Task: estimate the r2SCAN result for the W-C pair (W on Cu's site and interstitial C) in Cu (space group Fm-3m) (108-site supercell, 4.09 Å apart, sharing 1 host neighbour, C beside 6 Cu).
Answer: excess relaxation volume of the pair over the two separated defects combined 0.2 Å3, maximum displacement d_max of the host atoms 0.16 Å, Bader charge on W 0.55 e, nearest W–Cu separation 2.54 Å, off-centre shift of tungsten relative to its lattice site 0.03 Å and Bader charge on C -0.94 e

Q: What does r2SCAN give for a pair of Mn atoms, each substituting for Co, in cubic Co (space group Fm-3m) (108-site supercell, 4.98 Å apart, on lattice sites 4.97 Å apart, sharing 1 host neighbour, parallel moments)?
A: The excess relaxation volume of the pair over the two separated defects combined is 0.1 Å3, the maximum displacement d_max of the host atoms is 0.04 Å, the Bader charge on Mn is 0.49 e, the nearest Mn–Co separation is 2.49 Å and the off-centre shift of manganese relative to its lattice site is 0.00 Å.